Computed values

## TiS3 (titanium sulfide) in No. 11, Pt dopant on a S site (Pt_{S}) (site 1 of 3), site fraction 1/24
r2SCAN+rVV10 results
substitution energy: 1.23 eV

## Sc-Zr compound Sc4Zr in No. 87, (1 1 0) surface, film thickness 10.1 Å
DFT (PBEsol) results
surface energy: 1.38 J/m²